Simulation summary

crystal & symmetry & system & method & remark & result \\
\hline
LiH2OCl & Pmma & Br-for-Cl substitution (Br_Cl), 1 in 8 & HSE06 & - & substitution energy E_sub 0.42 eV \\
FrAuCl3 & I4/mmm & Zn substituting for Au (4-fold site), 1 in 8 & r2SCAN+rVV10 & doubtful & total magnetic moment per cell 0.500 μ_B; highest spin moment of any atom 0.095 μ_B \\
OsSbTe & P21/c & - & r2SCAN+SOC & doubtful: it includes the strain energy of another functional's geometry & enthalpy of formation -0.11 eV per atom \\
RaSr2NiO5 & Immm & - & PBEsol & - & average DOS within approximately ±0.4 eV of the Fermi level 0.835 states/eV per atom; spin polarization around the Fermi energy -7.73 %; highest spin moment of any atom 0.105 μ_B \\
Tl5Br4I & C2/m & - & AM05 & - & volume 38.6 Å^3/atom \\
Sc2BiSbTe6 & Pm & 2D sheet, 1 layer & r2SCAN+D3(BJ) & - & calculated band gap Eg 1.33 eV \\
AuPd2InSn2 & P-3m1 & (10-10) surface, 15.9 Å film & optPBE-vdW & doubtful: it includes the strain energy of another functional's geometry & surface energy 0.42 J/m2 \\
Mg2La3Pt2AuIn & Amm2 & (010)-oriented surface, 19.7 Å film & AM05 & - & average DOS within approximately ±0.2 eV of the Fermi level 0.769 states/eV per atom \\
WO3 (tungstia) & Pbcn & Ru-for-W substitution (Ru_W), 1 in 8 & HLE16 & - & total magnetic moment per cell 2.001 μ_B; highest spin moment of any atom 1.140 μ_B \\
Y2PtTe & R3m & (11-20)-oriented surface, 12.4 Å film & HSEsol & - & average DOS within approximately ±0.2 eV of the Fermi level 0.262 states/eV per atom \\
LaCrAs2 & R-3m & (11-20)-oriented surface, 6.0 Å film & r2SCAN+rVV10 & - & work function 3.66 eV \\
RuNi & P3m1 & (11-20) surface, 3.9 Å film & PBEsol & - & average DOS within approximately ±0.2 eV of the Fermi level 1.736 states/eV per atom; spin polarization around the Fermi energy -18.20 %; highest spin moment of any atom 0.681 μ_B \\
Sc4Hf4BiAs3 & I4mm & - & PET-OMAD-S (machine-learned potential) & - & enthalpy of formation -0.79 eV per atom \\
Zr2TiO6 & P4_2/mnm & (100)-oriented surface, 7.1 Å film & HISS+SOC & - & calculated direct band gap 5.335 eV \\
Zr4SnSe10 & C2/m & 2D sheet, 1 layer & r2SCAN+rVV10 & - & calculated band gap Eg 0.67 eV \\
Zr5TaSb2 & C2/c & Pb-for-Sb substitution (Pb_Sb), 1 in 8 & PBEsol & - & substitution energy E_sub 1.22 eV \\
Fe5Co2Pd2Ni & P4/mmm & - & PBEsol & - & stiffness matrix element C13 182.0 GPa; stiffness matrix element C33 276.9 GPa; stiffness matrix element C44 123.3 GPa; highest spin moment of any atom 2.807 μ_B; VRH Poisson's ratio 0.317 \\
Ga4Al2PBi2Sb3 & P1 & - & PET-OMat-S (machine-learned potential) & - & compression modulus 45 GPa \\
AgBO2 & C2/m & - & ωB97X & - & calculated largest spacing between adjacent energy levels near the Fermi level 8.341 eV; calculated HOMO-LUMO gap 8.341 eV \\
Li2TlMnBr6 & P-1 & neutral Li self-interstitial (Li_i), 30-atom cell & PBEsol & - & calculated largest spacing between adjacent energy levels near the Fermi level 0.767 eV; calculated HOMO-LUMO gap 0.000 eV \\
alpha-cristobalite germanium(IV) oxide & P4_12_12 & (101)-oriented surface, 12.3 Å film & SCAN+rVV10 & doubtful: it includes the strain energy of another functional's geometry & surface energy 0.71 J/m2 \\
CaMgAsO4F & C2/c & P substituting for As, 1 in 4 & revPBE0 & - & calculated largest spacing between adjacent energy levels near the Fermi level 7.347 eV; calculated HOMO-LUMO gap 7.347 eV \\
MnRuSe2 & P-4m2 & 2D sheet, 1 layer & r2SCAN+D3(BJ) & doubtful & calculated band gap Eg 0.00 eV \\
B11 TiAu & - & Pb-for-Ti substitution (Pb_Ti), 1 in 16 & r2SCAN+SOC & - & average DOS within approximately ±0.4 eV of the Fermi level 0.566 states/eV per atom \\
Ba4Ru4AsP3 & I4mm & - & PBEsol & - & compression modulus 36 GPa \\
LaGaSe2 & Cmcm & (001) surface, 8.4 Å film & HSE06 & doubtful: the gap is so narrow that the bands may be crossed or inverted & calculated band gap Eg 0.13 eV \\
Co5PdNi6 & Cmmm & neutral Co vacancy (V_Co) (site 2 of 3), 36-atom cell & PBEsol & - & average DOS within approximately ±0.4 eV of the Fermi level 1.147 states/eV per atom; spin polarization around the Fermi energy -66.68 %; total magnetic moment per cell 37.39 μ_B; highest spin moment of any atom 1.861 μ_B \\
La2TiRh4Si3 & C222 & Pb-for-Si substitution (Pb_Si) (4-fold site), 1 in 9 & PET-MAD-S 1.6 (machine-learned potential) & - & substitution energy E_sub 1.65 eV \\
Rh4CuZnGa2 & P4/mmm & neutral Zn on the Rh site (Zn_Rh), 32-atom cell & HSE06 & - & average DOS within approximately ±0.4 eV of the Fermi level 0.297 states/eV per atom \\
MoCo2 & - & (001) film, about 8 Å thick ({0001} on the underlying hexagonal axes) & PBEsol & - & lattice parameter along the a axis 2.589 angstrom; lattice constant b 13.21 angstrom; average nearest-neighbor distance ⟨dNN⟩ 2.438 angstrom; vertical height h between the lowest and highest atoms 6.125 angstrom \\
Sc2VAlO6 & R3 & Zn-for-Al substitution (Zn_Al), 1 in 4 & HSE06 & doubtful: the cell isn't fully relaxed & calculated largest spacing between adjacent energy levels near the Fermi level 1.911 eV; calculated HOMO-LUMO gap 0.000 eV; total magnetic moment per cell 7 μ_B; highest spin moment of any atom 1.621 μ_B \\
VPt7Ge2 & I4/mmm & Ti-for-vanadium substitution (Ti_V), 1 in 5 & PBEsol & - & average DOS within approximately ±0.4 eV of the Fermi level 0.566 states/eV per atom; spin polarization around the Fermi energy 19.62 %; total magnetic moment per cell 4.407 μ_B; highest spin moment of any atom 0.961 μ_B \\